Q: What does HSE03 give for Mn2Cd2SeTe3 (P3m1) (at the lattice parameters of Cd2Zn2SeTe3)?
A: The computed E_gap is 1.28 eV.

Task: estimate the AM05 result for Ga3N2As (P3m1) (-2% (10-10) biaxial strain).
Answer: near-Fermi-level density of states (DOS, window half-width ≈ 0.4 eV) 0.085 states/eV per atom

Q: What does vdW-DF give for AuPd2Ca3 (P4/mmm)?
A: The computed E_gap is 0.00 eV.

Q: What does MACE-MPA-0 (machine-learned potential) give for LuAcS3 (Cmcm)?
A: The atomic volume is 24.6 Å³ per atom.

Task: estimate the HISS result for TiZr2HfN4 (Cmmm).
Answer: computed E_gap 0.00 eV

Q: What does PET-OMat-S (machine-learned potential) give for RhCoAs2 (Pmn21)?
A: The heat of formation is -0.34 eV per atom.

Task: estimate the HSE06 result for Cd4MgSe5 (R3m).
Answer: computed Eg (direct) 1.726 eV

Task: estimate the HSE06 result for ZrSiC2 (P63mc) (-1.5% (0001) biaxial strain).
Answer: computed E_gap 1.48 eV

Task: estimate the HSE06+D3(BJ) result for TiTaSnSe6 (P3m1).
Answer: computed E_gap 0.00 eV

Task: estimate the rVV10 result for SnSTe (C2/m) (-0.8% (100) biaxial strain).
Answer: near-Fermi-level density of states (DOS, window half-width ≈ 0.2 eV) 0.282 states/eV per atom, E(ε) − E(0) 0.751 meV atom⁻¹ and avg. in-plane stress (+ = tension) -0.624 GPa

Task: estimate the HSE06 result for WHfS2Te2 (P3m1) (remark: doubtful: it includes the strain energy of another functional's geometry).
Answer: heat of formation -0.71 eV per atom

Q: What does PBEsol give for CsRb4Cl5 (Immm)?
A: The heat of formation is -2.00 eV per atom.